Computed values

Formula; Space group; Case; Method; Remark; Result; lab value
LiBiO2; C2/c; -; DFT-r2SCAN; -; ε_elec from r2SCAN 4.78; -
⅔ CF3 + ⅓ Sb on Ge(111); -; -; VASP (PBE); -; energy of grafting 0.324 eV per site; -
CN|Ge4|CN at +1% strain with 20×10¹² electrons per cm²; -; -; VASP (PBE, rigid bands); -; energy-gap Stark shift -37 meV; -
Hf15NbNi16Sn16; I-43m; -; DFT-r2SCAN; -; formation energy -0.66 eV/atom; -
normal spinel magnesium indium sulfide; -; H interstitial; r2SCAN+rVV10, against HSE06's band edges; -; "donor level of interstitial hydrogen below the conduction-band minimum 0.52 eV; acceptor ionization energy 2.23 eV; depth of the deepest CTL from the closest band edge 0.52 eV"; -
CeNiGa2; Cmcm; -; DFT-r2SCAN; -; "theoretical density 7.43 g/cm³; decomposition energy (negative if stable) 6 meV per atom; cohesion energy 4.21 eV/atom; DOS(EF) 1.03 per eV per atom"; -
NbCoP; Pnma; -; DFT-r2SCAN; -; magnetic moment 0.25 μB/atom; -
TlCl3 (thallium(III) chloride); Pnnm; (011) facet; r2SCAN+rVV10; -; γ_surf 0.24 J/m2; -
Na2MoO4 (sodium molybdate); Cmcm; -; DFT-r2SCAN; -; calculated minimum direct band gap 4.89 eV; Na2MoO4 (Fd-3m): optical gap 4.57 eV (absorption edge from [F(R)hv]^2 plot, UV-Vis diffuse reflectance)
Th3Rh; Pnma; (001) surface; DFT-r2SCAN; -; γ_surf 1.18 J/m2; -
(100) Zr3Al surface; Pm-3m; -; r2SCAN+rVV10; -; γ_surf 1.98 J/m2; -
cubic BN, doped with 10^18.78 cm⁻³ Be, grown at 900 °C with anion share 1; -; -; our DFT code (r2SCAN); -; "log₁₀(p/cm⁻³) 18.09; chemical potential excess over saturation 0.469 eV"; -
(210) full-Heusler Co2FeSi surface; -; -; learned potential, on a structure that it relaxed and DFT didn't; -; "hydrogen adatom adsorption energy Ead predicted by an ML potential on its own relaxed structure -0.82 eV; nitrogen adatom adsorption energy Ead predicted by an ML potential on its own relaxed structure -0.71 eV; adsorption energy of H relative to that of N from a machine-learned potential (structures relaxed with the same potential) -0.10 eV"; -
ZrCu2P2; P-3m1; -; DFT-r2SCAN; -; "theoretical density 6.05 g/cm³; decomposition energy (negative if stable) -78 meV per atom; cohesion energy 4.83 eV/atom; DOS(EF) 0.12 per eV per atom"; -
Rb2SnTeO6; R3; -; DFT-HSE06; -; calculated minimum direct band gap 4.37 eV; -
Ca2PI; R-3m; -; r2SCAN+rVV10; -; "theoretical density 3.38 g/cm³; decomposition energy (negative if stable) -67 meV per atom; cohesion energy 4.00 eV/atom"; -
ThRu2Si2; I4/mmm; -; r2SCAN+rVV10; -; "theoretical density 9.51 g/cm³; decomposition energy (negative if stable) -160 meV per atom; cohesion energy 6.88 eV/atom; DOS(EF) 0.44 per eV per atom"; -
In-doped Si (10^17.15 cm⁻³) grown at 1050 °C; -; -; our DFT code (r2SCAN); an upper limit; log10 of the compensating charge concentration in cm⁻³ 12; -
Y3ThP4; Pm-3m; species: H2O; DFT-r2SCAN; -; "energy released on H2O uptake 2.50 eV per molecule; H2O uptake by weight in the first reaction step 1.2 %"; -
Th3RuIr2Sn3; P-62m; (11-21) surface; DFT-r2SCAN; on the ThIr side of (11−21), nearest to Ir and Th; r2SCAN dissociative adsorption energy of CH4 (adjacent fragments) 0.17 eV; -
ErVO4 (erbium orthovanadate); I41/amd; -; DFT-r2SCAN; 4f levels left out; calculated minimum direct band gap 3.33 eV; -
Cs2IBr; P4/mmm; -; r2SCAN+rVV10; -; "theoretical density 4.61 g/cm³; decomposition energy (negative if stable) 8 meV per atom; cohesion energy 3.05 eV/atom"; -
VNiPt7; P312; -; DFT-r2SCAN; -; calculated Eg 0.00 eV; -
Pd11Tl5; I4/mmm; -; DFT-r2SCAN; -; formation energy -0.24 eV/atom; -